DFT results

[BEEF-vdW] TaNi₄ in R3̄m: magnetic moment = 0.3 Bohr magnetons per atom
[rev-vdW-DF2] WMn₃Te₈ in R3̄m: magnetic moment = 0.8 Bohr magnetons per atom
[HSEsol] VSn4S10 in P-3m1, on the lattice of VSn4Se10: magnetic moment = 0.1 Bohr magnetons per atom
[DFT-PBEsol] SmAuGe in Cmc2₁, -3% biaxial strain in the (0001) plane: magnetic moment = 0.0 Bohr magnetons per atom
[DFT-r2SCAN] IrPt4Ag3 in P3m1 (remark: doubtful): magnetic moment = 0.1 Bohr magnetons per atom
[r2SCAN+rVV10] nickel orthosilicate in Fd3̄m, +1% biaxial strain in the (001) plane: magnetic moment = 0.6 Bohr magnetons per atom
[DFT-PBEsol] Na3CrBr6 in P-31c, on the lattice of Na3CrCl6: magnetic moment = 0.3 Bohr magnetons per atom
[DFT-HSE06] Mn₂FeCoC₄ in I4̄, -3.6% uniaxial strain along [001], other dimensions held: magnetic moment = 0.6 Bohr magnetons per atom